Calculated properties

Q: What does DFT-r2SCAN give for Ca₂Ni₄GeSb₃ (space group P4̄m2, #115)?
A: The occupation n_3d per Ni atom is 9.0, the Ni 3d-band center vs. E_F (occupied states) is -1.93 eV, the occupation n_4s per Ge atom is 1.6, the Ge 4s-band center vs. E_F (occupied states) is -8.64 eV, the occupation n_4p per Ge atom is 3.2 and the Ge 4p-band center vs. E_F (occupied states) is -3.43 eV.

Q: What does DFT-r2SCAN give for Sc6BS5 (space group C2/m)?
A: The bare intraband plasma frequency ħω_p is 4.26 eV, the lowest principal unscreened plasma frequency is 4.12 eV, the lowest plasmon frequency is 1.49 eV, the optical transparency window width ΔE above the plasmon is 0.00 eV, the α_s (opaque sample) is 56 % and the luminous transmittance T_lum for a 10 nm thin film is 54 %.

Q: What does DFT-r2SCAN give for La2NiPt (space group P21/m) (remark: metallic, and in good metals electrons carry most of the heat)?
A: The ratio of bulk modulus to shear modulus is 4.22, the P-wave velocity V_P is 3.24 km s⁻¹, the transverse speed of sound is 1.38 km s⁻¹, the mean acoustic wave velocity is 1.56 km s⁻¹, the Debye temp. is 160 K and the minimum lattice thermal conductivity κ_min is 0.40 W/(m K).

Task: estimate the r2SCAN+rVV10 result for La8Te4SeS3 (space group R-3m).
Answer: DOS(E_F) 0.32 per eV per atom

Task: estimate the DFT-r2SCAN result for BaCa₂MgAu₄ (space group R3̄m, #166).
Answer: barium 5d density of states at the Fermi energy per eV per barium atom 0.99, calcium 3d density of states at the Fermi energy per eV per calcium atom 0.54 and gold 5d density of states at the Fermi energy per eV per gold atom 0.040

Task: estimate the r2SCAN+rVV10 result for Ba₂CaPd₄Sb₃ (space group P4̄m2, #115).
Answer: magnitude of e²qQ/h at the Ca site 3.95 MHz and highest nuclear quadrupole resonance frequency of calcium 0.847 MHz

Q: What does r2SCAN+rVV10 give for FrAuNpSe₃ (space group Cmcm, #63)?
A: The electron DOS effective mass is 6.2 m0, the conduction-band effective DOS at room temperature is 3.8e+20 cm⁻³, the energy offset of the next same-spin conduction band is 0.00 eV, the energy of the opposite-spin conduction band minimum above the CBM is 0.88 eV, the hole effective mass m_h* is 1.1 m0 and the m_h* (DOS) is 1.3 m0.

Task: estimate the r2SCAN+rVV10 result for Sr₃Sc₂ZrAs₆ (space group C2/m, #12).
Answer: theoretical band gap 0.00 eV